First-principles data

[r2SCAN on r2SCAN+rVV10 geometries] Sr in place of Hf paired with a vacancy of O at the 180° domain wall on (010) in polar orthorhombic (Pca21) HfO2, with the tetragonal pattern reversed and the polar layers in register, which is locally Pbca, charge 0, defect at (0, 0, 0) and (0.25, -0.25, 0.25) of the non-polar parent's cell, 3-fold O site, one defect per 53 Å² of wall (remark: not checked against measurements): defect-to-DW binding energy (positive means attraction) = 0.116 eV, absolute domain-to-domain energy difference of the defect = 0.000 eV
[HSE06 on r2SCAN+rVV10 geometries] wurtzite AlN with Mg on an Al site and O on an N site, paired, at the 180° domain wall on (11-20), IDB in the armchair configuration, complex in the 0 charge state occupying (0.333, 0.667, 0) and (-0.333, 0.333, 0) of the nonpolar parent structure, one every 107 Å² of wall (remark: not checked against measurements): defect-to-DW binding energy (positive means attraction) = 0.101 eV, absolute domain-to-domain energy difference of the defect = 0.000 eV